DFT results

We ran DFT-r2SCAN on CaRu4Bi12 (Im-3) (remark: the magnetic order is undecided) and found that its net magnetic moment μ is 0.03 μ_B/atom.
We ran DFT-r2SCAN on LiSbF6 (R-3) and found that its net magnetic moment μ is 0.00 μ_B/atom.
When Mn2Pt5Al (P4/mmm) is calculated with DFT-r2SCAN, the net magnetic moment μ is 0.03 μ_B/atom.
We ran DFT-HSE06 on Na2MgSiO4 (Pc) and found that its net magnetic moment μ is 0.00 μ_B/atom.
When Bi2O2(SO4) (C2/c) is calculated with DFT-HSE06, the net magnetic moment μ is 0.00 μ_B/atom.
When Y3Hf4N8 (C2/m) is calculated with DFT-r2SCAN, the net magnetic moment μ is 0.00 μ_B/atom.
When SrRu3O9 (P21/m) is calculated with DFT-r2SCAN, the net magnetic moment μ is 0.00 μ_B/atom.
We ran r2SCANh on Ba24Ge7O36(PO4) (I-4m2) and found that its net magnetic moment μ is 0.00 μ_B/atom.
When chalcopyrite BeSnAs2 is calculated with rev-vdW-DF2, the net magnetic moment μ is 0.00 μ_B/atom.
We ran DFT-r2SCAN on La4Co2Sn5 (C2/m) and found that its net magnetic moment μ is 0.00 μ_B/atom.
When La8Cu7CrO24 (Pm-3m) is calculated with r2SCAN+U (remark: the magnetic order is undecided), the net magnetic moment μ is 0.08 μ_B/atom.
When In2MoO6 (P321) is calculated with r2SCAN+rVV10, the net magnetic moment μ is 0.00 μ_B/atom.